* fluorinated monoclinic HfO2(-111) surface (18.3 F/nm²), surface Hf atom (bonded to 3 O and 4 F, and to O of the adsorbate; 2.2 Å below the adsorbate-free surface's top heavy atom) beside intact adsorbed RuO4, θ = 0.76 nm⁻²: r2SCAN+rVV10 (remark: the surface is metastable, as it has a lower form; a bond of the surface opens) shortest bond length Hf-O 1.96 Å, longest bond length Hf-O 2.28 Å, shortest bond length Hf-F 2.05 Å, longest bond length Hf-F 2.37 Å, bond length Hf-O (to the adsorbate) 2.33 Å